Calculated properties

According to HSE06 on r2SCAN geometries, an In atom (bonded to 6 O; 3.74 Å from the defect) at an O vacancy (charge +2; the missing O was bonded to 2 In and 2 Zn; nearest metals In at 2.0 Å, Zn at 2.5 Å, In at 2.6 Å, Zn at 3.1 Å and Zn at 3.3 Å) in InGaZnO4 (amorphous, low density, 5.53 g/cm³) (remark: such values missed their lab check, which had only other elements; a learned potential made the glass; includes a lasting rearrangement of the glass) has a C_Q(¹¹⁵In) of 218 MHz.